{"compound": "BaRhGe3", "space_group": "I4mm", "system": "(100) surface", "method": "r2SCAN", "surface energy [J/m2]": 0.82}
{"compound": "(001)-oriented LuSiU surface", "space_group": "P4/nmm, no. 129", "method": "r2SCAN", "surface energy [J/m2]": 1.09}
{"compound": "TlCl3", "space_group": "P-62c", "system": "(0001) surface", "method": "r2SCAN+rVV10", "surface energy [J/m2]": 0.32}
{"compound": "(211)-oriented BePaRh₃ surface", "space_group": "Pm3̄m, no. 221", "system": "another termination", "method": "r2SCAN", "surface energy [J/m2]": 1.66}
{"compound": "(001)-oriented GeLaRu surface", "space_group": "P4/nmm, no. 129", "method": "r2SCAN", "surface energy [J/m2]": 0.42}
{"compound": "(101̄2)-oriented BaCuP surface", "space_group": "P6₃/mmc, no. 194", "method": "r2SCAN+rVV10", "surface energy [J/m2]": 0.80}
{"compound": "(111)-oriented AlBBe surface", "space_group": "F4̄3m, no. 216", "method": "r2SCAN+rVV10", "surface energy [J/m2]": 1.80}
{"compound": "Sr5Ge3", "space_group": "I4/mcm", "system": "(001) surface", "method": "PBE", "surface energy [J/m2]": 0.64}
{"compound": "(011̄8)-oriented calcite-type gallium orthoborate surface", "space_group": "R3̄c, no. 167", "method": "r2SCAN", "surface energy [J/m2]": 1.15}
{"compound": "ScPS", "space_group": "Pnma", "system": "(103) surface", "method": "r2SCAN", "surface energy [J/m2]": 0.83}
{"compound": "(110)-oriented L21 MgNi₂Sb surface", "system": "non-spin-polarized", "method": "r2SCAN+rVV10", "surface energy [J/m2]": 1.07}
{"compound": "Li2PtPb", "space_group": "F-43m", "system": "(110) surface", "method": "r2SCAN+rVV10", "surface energy [J/m2]": 0.87}
{"compound": "(111)-oriented BaIr₂ surface", "space_group": "Fd3̄m, no. 227", "method": "r2SCAN", "surface energy [J/m2]": 0.54}
{"compound": "(101̄2)-oriented LaPPt surface", "space_group": "P6₃/mmc, no. 194", "method": "r2SCAN+rVV10", "surface energy [J/m2]": 1.49}
{"compound": "(001)-oriented CaGeRh surface", "space_group": "P4/nmm, no. 129", "method": "r2SCAN", "surface energy [J/m2]": 0.51}
{"compound": "(101̄4)-oriented BaCu₂Ga surface", "space_group": "R3̄m, no. 166", "method": "PBE", "surface energy [J/m2]": 0.68}
{"compound": "(0001)-oriented RbS₂Y surface", "space_group": "P3̄m1, no. 164", "method": "r2SCAN+rVV10", "surface energy [J/m2]": 0.64}
{"compound": "(112)-oriented NaPd₂Sr₂ surface", "space_group": "Immm, no. 71", "method": "r2SCAN", "surface energy [J/m2]": 0.55}
{"compound": "(001)-oriented CsLaP₄Rh₄ surface", "space_group": "P4/mmm, no. 123", "method": "r2SCAN", "surface energy [J/m2]": 0.34}
{"compound": "(001)-oriented HgPd₂Sc₂ surface", "space_group": "P4mm, no. 99", "method": "r2SCAN+rVV10", "surface energy [J/m2]": 0.66}
{"compound": "(201)-oriented PPtRa surface", "space_group": "P2₁3, no. 198", "method": "r2SCAN", "surface energy [J/m2]": 0.65}
{"compound": "(201)-oriented I₂O₂Pb₃ surface", "space_group": "C2/m, no. 12", "method": "r2SCAN+rVV10", "surface energy [J/m2]": 0.27}
{"compound": "HfNH", "space_group": "R-3m", "system": "(0001) surface", "method": "r2SCAN+rVV10", "surface energy [J/m2]": 0.93}
{"compound": "NbSnSb", "space_group": "Fmmm", "system": "(100) surface", "method": "r2SCAN+rVV10", "surface energy [J/m2]": 1.45}
{"compound": "barium thorium oxide (BaThO₃)", "space_group": "Pnma, no. 62", "system": "(001) surface plane", "method": "r2SCAN+rVV10", "surface energy [J/m2]": 1.01}
{"compound": "(001)-oriented Au₃CsGa₂Sb₂ surface", "space_group": "P4̄m2, no. 115", "system": "another termination", "method": "r2SCAN+rVV10", "surface energy [J/m2]": 0.47}
{"compound": "(110)-oriented AuPbSr surface", "space_group": "F4̄3m, no. 216", "system": "another termination", "method": "r2SCAN", "surface energy [J/m2]": 0.66}
{"compound": "(110)-oriented AgAsMg surface", "space_group": "F4̄3m, no. 216", "method": "PBE", "surface energy [J/m2]": 0.54}
{"compound": "(001)-oriented Mo₂Ta₇Tl surface", "space_group": "P4/nmm, no. 129", "method": "r2SCAN+rVV10", "surface energy [J/m2]": 0.49}
{"compound": "BaLu2NiO5", "space_group": "P4/mbm", "system": "(001) surface, no spin", "method": "r2SCAN", "surface energy [J/m2]": 1.56}
{"compound": "(0001)-oriented CdMo₂S₆Zr surface", "space_group": "P6₃/m, no. 176", "system": "another termination", "method": "r2SCAN", "remark": "may be polar", "surface energy [J/m2]": 0.48}
{"compound": "Sr2NbMo3P4", "space_group": "P42/mcm", "system": "(001) surface, another cut", "method": "PBE", "surface energy [J/m2]": 1.01}